Simulation summary

r²SCAN run on hexagonal NbCr6Sn5Ge (#187) finished: volume = 16 Å³/atom
HISS run on tetragonal GdTe2 (#129), (100) surface, 4.4 Å film finished: ionization energy = 6.1 eV
r²SCAN run on La2NiAgZn (P21/m) finished: volume = 24 Å³/atom
r²SCAN run on monoclinic Ga2AlBAs4 (#8) finished: lattice constant a = 12.76 Å, lattice constant b = 3.844 Å, lattice constant c = 6.728 Å
r²SCAN run on orthorhombic ordered Ca2Si0.5Ge0.5O4 (#65) (remark: doubtful) finished: hole mass (harmonic mean over directions) = 1.317 m_e
HSE06 run on orthorhombic LaAg2Al2 (#67), gold-on-silver substitution (Au(Ag)) (4-fold site), 1 in 12 finished: density of states within about 0.4 eV of the Fermi level = 0.474 states/eV per atom
r²SCAN run on tetragonal CuIn2AsSe2 (#119) finished: lattice constant a = 4.209 Å, lattice constant c = 17.53 Å, density = 5.624 g/cm³, mean distance to the nearest neighbour = 2.530 Å, shortest distance between two atoms = 2.440 Å
r²SCAN run on hexagonal LaIr3Ni2 (#191), neutral iridium-on-nickel antisite (Ir(Ni)), 36-atom cell finished: density of states within about 0.4 eV of the Fermi level = 0.874 states/eV per atom
LDA run on PtAg3 (C2/m), (010) surface, 7.1 Å film (remark: doubtful: it includes the strain energy of another functional's geometry) finished: surface energy = 1.7 J/m2
r²SCAN run on tetragonal ordered TiMnRhGa0.5Al0.5 (#115), neutral aluminum-on-gallium antisite (Al(Ga)), 32-atom cell (remark: doubtful) finished: mean outward shift of the defect site's first shell of neighbours = -0.008 Å, largest shift of a host atom = 0.049 Å
HSE06 run on spinel ZnGa2O4, titanium-on-zinc substitution (Ti(Zn)), 1 in 4 (remark: doubtful: it includes the strain energy of another functional's geometry) finished: substitution energy = -0.8 eV
rVV10 run on TaMo2ReSe8 (Pmm2), Sb substituting for Mo (site 2 of 2), 1 in 4 finished: density of states within about 0.4 eV of the Fermi level = 0.410 states/eV per atom, net spin moment of the cell = 0.000 μB, largest spin moment on one atom = 0.000 μB